KLiPbF₆ (space group P3̄1c, #163) by r2SCAN => F 2p PDOS per atom integrated over occupied states 5.6, DOS-weighted average of E − E_VBM over occupied F 2p states -0.79 eV
Hf₂ZrPt (space group P4/mmm, #123) by r2SCAN => B_0 132 GPa
FeP4O11 (space group P-1) by r2SCAN+U => C44 30.9 GPa, C55 30.3 GPa, C66 20.4 GPa, C14 2.0 GPa, C15 -0.6 GPa, C16 -2.7 GPa
Y₂Ir₂Sn (space group Immm, #71) by HSE06 => calculated energy band gap 0.00 eV
Pt₄Zn₃Al (space group I4/mmm, #139) by r2SCAN => d_NN(Pt–Al) 2.64 Å, d_NN(Pt–Zn) 2.64 Å
Ba₂Sr₂CaTi₅O₁₅ (space group Pm, #6) by r2SCAN => electron effective mass along b 0.50 m0, effective mass m_n* for electrons 19° away from [101̄] 0.53 m0, effective mass m_n* for electrons 18° away from [101] 12 m0
KNa₇Pb₂O₇ (space group P2₁/c, #14) by r2SCAN => avg. Bader vol. (K) 19.4 Å³, avg. Bader vol. (Na) 9.2 Å³, avg. Bader vol. (Pb) 25.1 Å³, avg. Bader vol. (O) 20.1 Å³
La₆Ge₂Si (space group Immm, #71) by r2SCAN => La-5d N(E_F) per eV per La atom 0.87, La-4f N(E_F) per eV per La atom 0.081, Ge-4s N(E_F) per eV per Ge atom 0.008, Ge-4p N(E_F) per eV per Ge atom 0.13, Si-3p N(E_F) per eV per Si atom 0.15
Ba₂SiTe₅ (space group Pnma, #62) by r2SCAN+rVV10 => avg. Bader vol. (Ba) 28.2 Å³, avg. Bader vol. (Si) 17.0 Å³, avg. Bader vol. (Te) 41.7 Å³
Hg₂Co₃O₈ (space group P1̄, #2) by r2SCAN+U => conduction-band effective mass 3.10 m0
K₂LiGaSb₂ (space group Ibam, #72) by r2SCAN+rVV10 => magnitude of the Li quadrupole coupling constant 0.070 MHz, highest Li NQR frequency 0.039 MHz, gallium electric field gradient (V_zz) 1.31 ×10²¹ V/m², quadrupole asymmetry parameter for gallium 0.32, magnitude of the Ga quadrupole coupling constant 5.41 MHz, highest Ga NQR frequency 2.75 MHz
Pt₂InAl (space group P6₃/mmc, #194) by r2SCAN => D(E_F) with spin-orbit interaction 0.26 per eV per atom
Ag₂RuF₆ (space group P4₂/mnm, #136) by r2SCAN => E_hull 0.0 meV atom⁻¹, E_coh per atom 3.59 eV per atom, density 5.10 g/cm³
ZrRhGa (space group P6₃/mmc, #194) by r2SCAN => 400–700 nm absorption cross section per volume of a sphere in water in the small-particle limit 15 μm²/μm³, 700–1350 nm absorption cross section per volume of a sphere in water in the small-particle limit 5.4 μm²/μm³
LaCrSbO6 (space group Cc) by r2SCAN+U => C11 254 GPa, C12 132 GPa, C13 91.2 GPa, C22 262 GPa, C23 95.5 GPa, C33 176 GPa
LaYMn₄Ge₄ (space group P4/mmm, #123) by r2SCAN+SOC => magneto-crystalline anisotropy energy density K_MCA 0.61 MJ/m³, magnetocrystalline anisotropy energy 0.18 meV per magnetic atom